OH-terminated amorphous SiO₂ (4.1 OH nm⁻²), reaction [C2H3O2]* + HfCp(NMe2)3 → NMe2* + [C2H3O2]Hf(C5H5)(NMe2)2 (HfCp(NMe2)3 = (cyclopentadienyl)tris(dimethylamido)hafnium) at a full inhibitor layer of acetic acid (bound by AcOH + OH* → C2H3O2* + H2O; 3.4 per nm²), less one molecule per cell,, at a gas pressure of 10 Pa, in a 1.45 nm² simulation cell by transition-state theory on ωB97M-V//r2SCAN+rVV10 (remark: not checked against measurements; an unconfirmed saddle; one patch of a glass that a learned potential made; the separated products may be too high; the slab has a lower form; with estimated vibrations) => log10 of the net rate per site in s⁻¹, ignoring competing reactions (150 °C) -7.7, log10 of the net rate per site in s⁻¹, ignoring competing reactions (250 °C) -7.2, log10 of the net rate per site in s⁻¹, ignoring competing reactions (350 °C) -6.9